First-principles data

With r2SCAN+rVV10, we obtain for Ba3F2In2O5 (I4/mmm) a G of 39 GPa and a Young's modulus of 104 GPa. Calculations on a (10-12)-oriented BaO3Sr2 surface (P-3m1) with r2SCAN+rVV10 yield a semi-local DFT electron affinity (EA) of 0.76 eV and a semilocal ionisation potential IP = E_vac − EV of 3.87 eV. With hybrid DFT (HSE06), we obtain for Bi7O24PrTi6 (P1) (remark: or more, without spin-orbit coupling) a maximum eigenvalue of the electron effective mass tensor at the HSE06 level of 50 mₑ. With r2SCAN+U, we obtain for BiCa24Co5O36 (P-3) a bulk modulus B0 of 118 GPa. With DFT (r2SCAN), we obtain for a (01-12)-oriented AlZn3Zr2 surface (R-3m) a surface energy per unit area of 1.9 J/m2. Calculations on a (10-1)-oriented LiO8SmW2 surface (P-1) with DFT (r2SCAN) yield a surface energy per unit area of 0.6 J/m2. With DFT (r2SCAN), we obtain for HfNi4P2 (P4_2/mnm) a theoretical density of 9.46 g cm⁻³, an energy above the lowest-energy combination of other phases of -19 meV per atom, a cohesive energy per atom of 5.34 eV atom⁻¹ and an electronic DOS g(EF) of 0.77 per eV per atom. With DFT (r2SCAN), we obtain for a (11-1)-oriented NiO4Te surface (P2_1/c) (remark: with the H2O split) an E_ads (H2O, metal/metalloid ion site) of -2.22 eV. With r2SCAN+rVV10, we obtain for the (101) surface of KAgSn3 (I4mm) a surface energy per unit area of 0.6 J/m2. With DFT (r2SCAN), we obtain for a (001)-oriented CuO4Ra2Sc surface (P4/mmm) (remark: may be polar) a surface energy per unit area of 1.4 J/m2. With DFT (r2SCAN), we obtain for As2CuK3Rb2 (P6_3/mmc) a ΔHf of -0.4 eV atom⁻¹. Calculations on Si2Sr (Pnma) with DD-r2SCANH with spin-orbit coupling yield a difference between the lowest direct and fundamental band gaps (E_dir − Eg) in DD-r2SCANH of 0.19 eV. With DFT (r2SCAN), we obtain for the (111) surface of PrPt2 (Fd-3m) a surface energy per unit area of 1.5 J/m2. Calculations on Al16Hf6Os7 (Fm-3m) with DFT (r2SCAN) yield an atomic volume of 16 Å³ per atom. With DFT (r2SCAN), we obtain for InNiY (P-62m) a G of 32 GPa and a Young's modulus of 87 GPa. With r2SCAN+rVV10, we obtain for a (110)-oriented SbTe6Tl9 surface (I4) an ionization potential (IP) of 4.3 eV.